v2-sregTM predicts that the (110) surface of CuAsO4 in I41md (6.7 Å film) has an ionization energy of 7.72 eV.

HSE06+D3(BJ) gives a 2D sheet of Ca1 I6 Th1 in C2/m, monoclinic (layer count 2) an ionization energy of 7.07 eV.

HSE06 gives a (11-20)-oriented C1 Sc2 Se1 surface in R3m, rhombohedral (d_slab = 5.6 Å) an ionization energy of 4.10 eV.

r²SCAN+D4 gives the (110) surface of B4CO4 in I-4 (8.1 Å film) an ionization energy of 7.22 eV.

r²SCAN+D3(BJ)-ATM predicts that a (100)-oriented Cd2 Se1 Te2 Zn1 surface in Cmc2₁, orthorhombic (d_slab = 13.2 Å) has an ionization energy of 5.66 eV.

PBEsol predicts that a (010)-oriented Ga2 N1 P1 surface in Cm, monoclinic (d_slab = 7.0 Å) has an ionization energy of 5.02 eV.

HISS predicts that a (010)-oriented Al2 N1 P1 surface in Cm, monoclinic (d_slab = 3.5 Å) has an ionization energy of 6.82 eV.

LDA gives Se substituting for S in a sheet of In2TeS (1 in 9) (remark: doubtful) an ionization energy of 5.74 eV.

PBEsol gives a (110)-oriented F1 H2 K2 Rb1 surface in I4/mmm, tetragonal (d_slab = 8.4 Å) an ionization energy of 3.60 eV.

LDA gives a (100)-oriented Ag1 Ge1 In1 O4 surface in I-4, tetragonal (d_slab = 13.5 Å) an ionization energy of 7.24 eV.

r²SCAN predicts that the (010) surface of CuCdAlS3 in Cm (7.6 Å film) has an ionization energy of 5.48 eV.

BEEF-vdW gives the (110) surface of strontium orthogermanate (Sr₂GeO₄) in P2₁/m, monoclinic (d_slab = 7.9 Å) an ionization energy of 4.31 eV.

HISS+SOC gives a (110)-oriented Li1 Pb1 Rh1 Zr1 surface in F-43m, cubic (d_slab = 9.2 Å) an ionization energy of 3.16 eV.

PBEsol predicts that a (101)-oriented Br4 Cl2 Cs2 Po1 surface in I4/mmm, tetragonal (d_slab = 18.8 Å) has an ionization energy of 6.34 eV.

r²SCAN+D3(BJ) predicts that a 2D sheet of Br2 Se2 Zr1 in P-1, triclinic (1 ML) has an ionization energy of 6.13 eV.

HSE06 predicts that a (10-10)-oriented Cl6 Na1 Tl2 Y1 surface in R-3, rhombohedral (d_slab = 8.7 Å) has an ionization energy of 7.07 eV.